Calculated properties

[r²SCAN+U] RbMnVO4 in No. 173: magnetic moment = 0.00 μB/atom
[HSE06] PdS2Br6 in No. 5: computed band gap = 2.28 eV
[r²SCAN+rVV10] Cu2CdSnTe4 in No. 31: volume = 29.7 Å³/atom
[r²SCAN+U] γ-disilver tungstate in No. 227: density = 7.53 g/cm³, energy above competing phases = 22 meV/atom [experiment: Ag2WO4 (high-temperature, Pnn2): density = 7.88 g/cm³]